cleavage of the Si–N bond by aqueous F⁻ in the Si(OH)₃-N(CH₃)SiH₃ cluster model of SiCN, 3 further explicit waters, etchant at 1 mol/L, associative path by PBE0-D3(BJ)/SMD//B3LYP-D4 (remark: this method missed its lab check) -> Int3 adduct free energy vs. free reactants (25 °C) 39.5 kJ mol⁻¹, Gibbs free energy change at 25 °C on going from the separated reactants to transition state 4 (breaking of the Si-N bond) 43.8 kJ mol⁻¹, Gibbs free energy of the product complex relative to the separated reactants at 25 °C -12.1 kJ mol⁻¹
α-Al₂O₃, (Mg_Al + N_O) complex, charge +3, spin 1/2, about C1 symmetry, nucleus: O with 1 N at 1.34 Å and 2 Al at 1.90 to 2.10 Å, 1.34 Å from the atom with the most spin by r2SCAN on HSE06 geometries -> ¹⁷O nuclear quadrupole coupling e²Qq/h -12.5 MHz, net unpaired spin inside the atomic Voronoi polyhedron 0.160 electrons
GaSb (#216), Cu_i at the 90° Sb-core Shockley partial, Burgers vector 1/6⟨112⟩, line along ⟨110⟩, glide plane (111), core structure: glide set, with the double-period reconstruction, one defect per 17.3 Å of line by HSE06 on r2SCAN geometries (remark: the same calculation in r2SCAN missed its lab check in Si; the core shifts or is rebuilt, so it depends on the defects' spacing; includes the potential of a charged line, which depends on the cell; an electronic state is unsure) -> dislocation binding energy for a Fermi level 0.1 eV above the valence band maximum, positive if attractive 0.18 eV, dislocation binding energy for a Fermi level 0.58 eV above the valence band maximum, positive if attractive 1.53 eV
gallium vacancy in the vicinity of the interface between a pseudomorphic Al₀.₅Ga₀.₅N layer and GaN(0001), 1.6 Å into the Al0.5Ga0.5N from interface 1, the Ga face, (0001), of GaN against Al0.5Ga0.5N, at a site bonded to 4 N by TASK (remark: one site in one model; one charge is only metastable; the defect moves or rebonds away from this site; a broken-symmetry spin state; the same calculation in HSE06 missed its lab check) -> energy of the +2/+1 transition level relative to the valence-band edge of GaN -0.41 eV
α-cristobalite SiO2(101) with 4.9 single silanols per nm², band of the O-H stretch of weakly hydrogen-bonded OH bonded to Si (one mode per cell) at the reacting site before the step O-SiH2I* + H2O → O-SiH2(OH)* + HI (earlier: SiH2I2 binds at O-H and loses I as HI), 1.6 nm² cell by rev-vdW-DF2 -> d_avg of the bonds involved in the stretching mode 0.979 angstrom
clean InAs(110) surface, etch step (*AsH)(*Cl)InCl2 → the surface without it + InCl3(g) (InCl3 leaving; once the site has reacted with 3 HCl), 1.57 nm² cell by RPBE//r2SCAN+rVV10 (remark: not checked against measurements; it's only for a move to another site; the saddle may be that of another motion) -> kinetic barrier 0.61 eV, ETS − E_products(ads) 0.61 eV, overall activation energy with desorption included, taken as the largest climb from any state to a later one 0.65 eV
Ga₇AlAs₈ (#216), Pdᵢ, an ordered alloy, in the growth that favours it most, with chemical potentials relative to the elements of -0.75 eV for Pd by r2SCAN with HSE06 band edges (remark: a lower state may be missing; not checked against measurements) -> formation energy at the VBM for charge state +2 2.06 eV, formation energy at the VBM for charge state 0 1.95 eV, defect formation energy with EF halfway between the VBM and CBM 1.95 eV
fourth transition state in the aqueous cleavage of the Si-O bond of Si(NH2)3-OSiH3 (a cluster model of silicon oxynitride) by H3PO4 with H3O⁺, 3 further explicit waters, etchant at 1 mol/L, its parts already together, associative path; at this point: Si-O breaks and H transfer by B3LYP-D4/C-PCM -> silicon–oxygen separation along the bond to the leaving group 2.528 angstrom, imaginary frequency magnitude 102 1/cm
diffusion of the pair of substitutional Cl and a vacancy on Ni sites along the coincidence interface of NiAl(110) with O-terminated α-quartz SiO2(0001), matched at 15:8 surface cells, rotated by 30°, SiO2 strained by 2.9% and 0.8% by r2SCAN (remark: this method missed its lab check; an idealized interface; a lower path may exist) -> migration barrier Em, [001] direction 2.74 eV, excess migration barrier over bulk for the easiest direction -0.28 eV, migration barrier in the easiest direction minus the bulk's, plus the segregation energy -6.20 eV
In_6 cluster on a 1T-HfS₂ monolayer, unreacted with the surface by PBEsol (remark: the same calculation in r2SCAN+rVV10 missed its lab check; a larger cell may hold a lower, longer shape) -> energy change on going from the flat-lying to the heaped or upright form 0.34 eV
Cu2O (Pn-3m), Cl on O's site next to a vacancy of Cu, charge 0, atom: Cl with 3 Cu at 2.15 Å, part of the defect by PBEsol ΔSCF on r2SCAN geometries (remark: such values missed their lab check, which had only other elements) -> Cl 2p core-level shift with respect to Cl_O in the +1 charge state -1.49 eV
m-HfO₂, (La_Hf + Ta_Hf) complex, charge -1, spin 1/2, about C1 symmetry, nucleus: O with 1 Ta at 2.04 Å and 2 Hf at 2.08 to 2.13 Å, 2.04 Å from the atom with the most spin by r2SCAN on HSE06 geometries (remark: the sign means little, as η is near 1) -> ¹⁷O nuclear quadrupole coupling e²Qq/h -1.61 MHz
monoclinic β-Ga₂O₃ (C2/m) with 4.17% of the Ga atoms replaced by V (1.6×10²¹ cm⁻³), periodic array of neutral dopants, site beside 6 O, at the undoped r2SCAN lattice, site symmetry m by r2SCAN (remark: not checked against measurements) -> average V nearest-neighbor distance 2.021 angstrom, shortest V nearest-neighbor distance 1.940 angstrom, maximum nearest-neighbour distance of V 2.091 angstrom, displacement of the V atom from its ideal lattice site 0.02 angstrom, mag. moment/dopant 2 Bohr magnetons, average bond length of the replaced host atom before doping 1.998 angstrom
zircon-type HfSiO₄, Taᵢ, in the lowest form on its migration path by r2SCAN (remark: a rival form or path lies close; not checked against measurements) -> relaxation volume at charge +2, Fermi level at the top of the valence band 15.0 Å3, charge-state +2 relaxation volume, Fermi level pinned to the conduction band edge 22.9 Å3
SiBr₃(a) → SiBr₂(a) + Br(a) on the Si-terminated (110) face of Mo₅Si₃ by r2SCAN+rVV10//rev-vdW-DF2 (remark: the same calculation in rev-vdW-DF2 missed its lab check; further bonds break past the saddle) -> forward activation barrier from the adsorbed reactant 0.18 eV
IrAl (#221), vacancy-mediated Mo diffusion, on Ir's site, paired with a vacancy of Ir by optB86b-vdW on r2SCAN geometries (remark: not checked against measurements; may not be converged with the cell's size; a structure wasn't relaxed in its final electronic state) -> solute–vacancy binding energy (positive = attractive) -0.32 eV
chlorine at the coincidence-lattice interface of iridium (111) with the nitrogen-terminated (0001) face of WC-type TaN, most stable site, one solute atom per 1.02 nm², matched at 16:13 surface cells, rotated by 13.9°, TaN strained by 2.7% and 2.7% by r2SCAN (remark: an idealized interface, with no sites tried inside the TaN) -> r_min(Cl–N) measured from the solute 2.14 angstrom, r_min(Cl–Ir) measured from the solute 2.23 angstrom, q_Bader of the Cl solute -0.30 e, Voronoi cell volume of the Cl solute 20.5 Å3
diamond cubic Si, W_Si, charge -1, spin 1/2, about D2d symmetry, nucleus: Si with 4 Si at 2.35 to 2.36 Å, 5.95 Å from the atom with the most spin, mean of 4 alike by HSE06 (remark: the isotropic part lacks core polarization) -> ²⁹Si principal hyperfine coupling constant (smallest in magnitude) -1.71 MHz, ²⁹Si principal hyperfine coupling constant (intermediate in magnitude) -1.82 MHz, ²⁹Si principal hyperfine coupling constant of largest magnitude -2.99 MHz
zinc-blende CdS, Ptᵢ by HSE06 (remark: a lower state may be missing; a further charge may be stable; this method missed its lab check) -> maximum stable charge state 2 e, lower limit of the stable charge states 0.00 e
SiF(OH)₃ + H₂O → Si(OH)₄ + HF (gas-phase protonolysis) by ωB97M-V//ωB97X-D3(BJ) -> Eckart tunnelling factor κ at 100 °C for the highest TS 1.2, Eckart tunnelling factor κ at 200 °C for the highest TS 1.1, Eckart tunnelling factor κ at 300 °C for the highest TS 1.1, Eckart tunnelling factor κ at 400 °C for the highest TS 1
MoN (#62), vacancy-mediated Mg diffusion, on Mo's site, paired with a vacancy of Mo, axes b < c < a by optB86b-vdW on r2SCAN geometries (remark: not checked against measurements; the perfect host can distort, which makes this less sure; a structure wasn't relaxed in its final electronic state) -> solute–vacancy binding energy (positive = attractive) 0.29 eV
MgSiO₃ glass, reaction Mg-O + HCl → Mg-Cl + H-O of one molecule with one Mg-O bond, at one 3.71 Å bond picked for a low transition state, with the attacked Mg bonded to 5 O, and the leaving O to 2 Si and 1 Mg at angles of 66°, 116° and 143° to the bond by rev-vdW-DF2 on r2SCAN+rVV10 geometries (remark: the same calculation in r2SCAN+rVV10 missed its lab check on reaction energies; a learned potential made the glass; other bonds change too; the search is unsure in glasses with a metal; the molecule falls apart with no barrier; the attacked bond doesn't fully break; counted from a lower form of the glass) -> net reaction energy E_rxn (reference: molecule in vacuum and empty glass matrix, negative values favorable) -0.65 eV
amorphous In-Zn-O with In:Zn = 1:2, O atom (bonded to 1 In and 3 Zn; 3.28 Å from the defect) at an O vacancy holding one H (charge -1; as H on metal; the missing O was bonded to 5 Zn; nearest metals Zn at 1.8 Å, Zn at 1.9 Å, Zn at 2.1 Å, Zn at 2.2 Å and Zn at 2.3 Å) by LAK on r2SCAN geometries (remark: such values missed their lab check; a learned potential made the glass; it may ionize in a larger cell; metals trap two of the electrons, and in HSE06 such forms are almost never as stable as charge +1) -> ¹⁷O quadrupole coupling constant (C_Q) -1.47 MHz
amorphous In-Ga-Zn-O (In:Ga:Zn = 1:3:6), O atom (bonded to 2 Ga and 1 Zn; 2.61 Å from the defect) at an O vacancy (charge +2; the missing O was bonded to 2 Ga and 1 Zn; nearest metals Ga at 2.0 Å, Zn at 2.5 Å, Zn at 3.1 Å, Ga at 3.2 Å and Zn at 3.4 Å) by r2SCAN (remark: such values missed their lab check; a learned potential made the glass; includes a lasting rearrangement of the glass) -> ¹⁷O quadrupole coupling constant (C_Q) 4.99 MHz, EFG asymmetry parameter η 0.41
one V atom on free-standing monolayer 1H-WSe2 with two neighbouring empty Se columns by rev-vdW-DF2 on r2SCAN+rVV10 geometries (remark: the same calculation in r2SCAN+rVV10 missed its lab check) -> Eb at the lowest-energy site, relative to the free atom (positive = bound) 4.71 eV, energy of the transition state for crossing the sheet, with the free atom as zero -3.69 eV, energy change from an adatom on the pristine sheet to the most stable site -2.95 eV, energy at the top of the pass-through path measured from the adatom state on the pristine monolayer -1.93 eV
enol Hhfac adsorbed on bare Al(111), coverage 0.91 per nm², intact by r2SCAN+rVV10 -> length of the shortest adsorbate-to-surface C-Al bond 2.16 angstrom, length of the shortest adsorbate-to-surface O-Al bond 1.80 angstrom, largest Δr(C–O) upon adsorption 0.189 angstrom, largest C-C bond length change, adsorbed minus free molecule 0.114 angstrom, largest Δr(O–H) upon adsorption -0.040 angstrom
gaseous Y(NH2)(OiPr)2, name: amidodiisopropoxoyttrium by G0W0@ωB97X-D3(BJ)//ωB97X-D3(BJ) (remark: not checked against measurements) -> IE of occupied level 1, numbered from the top with degenerate levels merged 8.8 eV, IE of occupied level 2, numbered from the top with degenerate levels merged 9.7 eV, IE of occupied level 3, numbered from the top with degenerate levels merged 9.9 eV, IE of occupied level 4, numbered from the top with degenerate levels merged 11.7 eV, IE of occupied level 5, numbered from the top with degenerate levels merged 12.6 eV, IE of occupied level 6, numbered from the top with degenerate levels merged 13.1 eV
step AlI₃* + CuI* → AlI₄* + Cu* on θ-CuAl₂(101) terminated by Al/Cu by RPBE//rev-vdW-DF2 (remark: this method puts whole depositions too far uphill) -> ΔEr (each adsorbed species calculated separately) 0.71 eV
homogeneous gas reaction in which HfH₃I and SiH₄ swap ligands to yield HfH₄ and SiH₃I by PW6B95-D3(BJ)//ωB97X-D3(BJ) (remark: not checked against measurements) -> ΔH of reaction at 298 K 129.7 kJ mol⁻¹
polar orthorhombic (Pca21) Hf₀.₅Zr₀.₅O₂ with Sc on 12.5% of the cation sites and compensating vacancies on 3.12% of the O sites, clamped to the polar phase's (001) plane at 0% biaxial strain, in its own lowest orientation, one quasi-random Hf14Zr14Sc4O62 cell by HSE06 on r2SCAN+rVV10 geometries (remark: not checked against measurements) -> computed VBM–CBM gap (counting any defect levels) 5.23 eV
ZB GaN containing 12.5% magnesium and 12.5% germanium (cation basis), stress-free, one quasi-random Ga36Mg6Ge6N48 cell by r2SCAN+rVV10 -> average QTAIM atomic charge of Ga 1.65 e, average QTAIM atomic charge of Ge 2.05 e, average QTAIM atomic charge of Mg 1.69 e, average QTAIM atomic charge of N -1.70 e
amorphous Si3N4 with 4.3 NH2 and 4.3 NH per nm², band of the Si-N stretch of NH2 bonded to Si (mixed with the motion of the slab's own bonds; the higher in wavenumber of 2 such; 4 modes per cell) at the reacting site before the step N-H* + SiMe3(NMe2) → N-SiMe3* + HNMe2, 1.2 nm² cell by rev-vdW-DF2 (remark: one small patch, and a learned potential made the glass) -> d_avg of the bonds involved in the stretching mode 1.740 angstrom